Formula; Space group; Functional; Formation energy from the elements [eV per atom]
Ta7S12; P-31m, no. 162; r2SCAN+rVV10; -1.25
Ca4Au2Se3; P-3m1, no. 164; DFT-r2SCAN; -1.73
Th7Co4Ge2Si7; P21/m; DFT-r2SCAN; -0.72
YBiO4; Pbcm, no. 57; HSE06+D3; -2.13
BaPb2Hf2S7; Cmc21; DFT-r2SCAN; -1.53
MgZnAl2GeTe3; Pmm2, no. 25; DFT-HSE06; -0.54
Li4CuGa2SbS8; P-42m, no. 111; PBE0; -0.94
K2SiTeO6; R3; r2SCAN+rVV10; -1.99